Task: estimate the M11-L result for Ti2Pt3Ni3 (space group Pmmm, #47) (+1% axial strain in the [010] direction) (remark: doubtful: the average over energy may be far from the value at the Fermi level itself, and can even change the other way).
Answer: DOS within ~0.2 eV of EF 0.706 states/eV per atom